First-principles data

R3c Ag3AsS3(11-20) on P-421m BaS3(101) by r2SCAN+rVV10 → W_sep 0.584 J/m2, minimum interfacial distance 2.45 Å, interface dipole potential 1.04 eV
Pm-3n Mo3Ga(110) on Fm-3m HfO2(110), fit 2 by r2SCAN+rVV10 (remark: this method failed a lab check: work of separation) → W_sep 2.44 J/m2
hexagonal Ti2InN(0001) grown on cubic HfB12(111) by r2SCAN+rVV10 → W_sep 8.40 J/m2, minimum interfacial distance 2.36 Å, Φ(film) − Φ(substrate) -1.26 eV
P63/mmc C(0001) on C2/c Ta2O5(100) by r2SCAN+rVV10 (remark: this method failed a lab check: work of separation) → W_sep 0.306 J/m2
Fm-3m PbS(100) on R-3m TlBiS2(10-14) by r2SCAN+rVV10 → W_sep 0.717 J/m2, minimum interfacial distance 2.89 Å, interface dipole potential -0.00483 eV
P-6m2 WN(0001) on R3m MoS2(0001), fit 2 by r2SCAN+rVV10 (remark: this method failed a lab check: work of separation) → W_sep 1.69 J/m2
cubic MgAu(111) grown on monoclinic LaNbO4(22-1) by r2SCAN+rVV10 (remark: this method failed a lab check: work of separation) → W_sep 1.06 J/m2
TiO2(100) (P4_2/mnm) grown on cubic GeTe(100) by r2SCAN+rVV10 → W_sep 0.293 J/m2, minimum interfacial distance 2.00 Å, interface dipole potential 0.741 eV
orthorhombic TiSi(110) grown on tetragonal TiGa3(101) by r2SCAN+rVV10 → W_sep 2.90 J/m2, minimum interfacial distance 2.42 Å, Φ(film) − Φ(substrate) -0.454 eV
Fm-3m Al(111) on Pnma LaGaO3(110), fit 3 by r2SCAN+rVV10 (remark: this method failed a lab check: work of separation) → W_sep 1.44 J/m2
Fd-3m CoAl2O4(100) on P4mm BaTiO3(100) by r2SCAN+rVV10 → W_sep 2.17 J/m2, minimum interfacial distance 1.76 Å, interface dipole potential -0.0441 eV
P63/mmc Mg(0001) on Pnnm RuAs2(001) by r2SCAN+rVV10 (remark: this method failed a lab check: work of separation) → W_sep 2.39 J/m2